| Compound | Symmetry | Method | Result |
|---|---|---|---|
| monoclinic K3LaCl6 | P21/c | r2SCAN+rVV10 | hole mass (at 2° from the normal to the ab plane) 7.4 m_e; hole mass (along b) 42 m_e; hole mass (at 2° from a) 45 m_e |
| cubic Ta6PtSn | Pm-3 | r²SCAN | shear modulus 81.5 GPa; Young's modulus 217 GPa; Poisson ratio 0.33; density 16.3 g/cm³; hydrostatic bulk modulus 212 GPa; universal anisotropy index 0.69 |
| monoclinic Na2Mn(NH2)4 | P21/c | r²SCAN | nearest neighbours (N–H) 1.02 Å; nearest neighbours (Mn–N) 2.09 Å; nearest neighbours (Na–N) 2.44 Å |
| Ti3Ni4Al2 | P-3m1 | r²SCAN | reflectance (450 nm) 52 %; reflectance (550 nm) 49 %; reflectance (633 nm) 46 %; reflectance (650 nm) 46 % |
| monoclinic ordered Rb3AuBr1.5Cl0.5 | C2/m | r2SCAN+rVV10 | hole mass (along b) 1.8 m_e; hole mass (along a) 42 m_e |
| orthorhombic La2Co5Si4 | Fmmm | r²SCAN | electrons per atom (filled shells, Si 3p) 3.0; band centre from the Fermi level (filled shells, Si 3p) -3.63 eV |
| Na4HfTe4 | I-42m | r2SCAN+SOC | valence spin splitting 15 meV; valence spin splitting coefficient α 0.29 eV Å; conduction spin splitting 7 meV; conduction spin splitting coefficient α 0.20 eV Å |
| orthorhombic CaAu6Zn6 | Immm | r²SCAN | mean Bader basin volume (Ca) 12.7 Å³; mean Bader basin volume (Au) 21.8 Å³; mean Bader basin volume (Zn) 12.2 Å³ |
| tetragonal ScNbRh2 | P4/mmm | r²SCAN | mean Bader charge (Sc) 1.54 e; mean Bader charge (Nb) 1.12 e; mean Bader charge (Rh) -1.33 e |
| orthorhombic Sc2Rh5B4 | Fmmm | r²SCAN | field gradient Vzz (Sc) -2.03 ×10²¹ V/m²; field gradient's asymmetry (Sc) 0.83; quadrupole coupling size (Sc) 10.8 MHz; highest NQR line (Sc) 2.14 MHz; field gradient Vzz (B) 0.93 ×10²¹ V/m²; field gradient's asymmetry (B) 0.89 |
| Sr5RhAg2 | C2/c | r²SCAN | volume 35.6 Å³/atom |
| rhombohedral AlCrV2O6 | R3 | r2SCAN+U | electron density of states mass 2.6 m_e; effective density of conduction states at 300 K 1e+20 per cm³; distance to the next conduction band of its spin 0.24 eV; distance to the conduction bottom of the other spin 1.20 eV; hole mass 6.3 m_e; hole density of states mass 6.6 m_e |
| monoclinic Bi2InCrO6 | P21/c | r2SCAN+U | energy above hull 45 meV/atom; density 8.91 g/cm³; formation energy with spin-orbit coupling -1.623 eV/atom |
| monoclinic AgCu2TeO6 | C2/c | r²SCAN | energy above hull 94 meV/atom; cohesive energy 3.66 eV/atom; density 5.60 g/cm³; formation energy with spin-orbit coupling -0.658 eV/atom |
| tetragonal MnPd9Al2 | P4/mmm | r²SCAN | field gradient Vzz (Mn) 0.21 ×10²¹ V/m²; field gradient's asymmetry (Mn) 0.00; quadrupole coupling size (Mn) 1.66 MHz; highest NQR line (Mn) 0.497 MHz; field gradient Vzz (Al) -0.12 ×10²¹ V/m²; field gradient's asymmetry (Al) 0.00 |
| monoclinic Sr2Pt | C2/m | r2SCAN+rVV10 | states at the Fermi level 0.45 per eV per atom |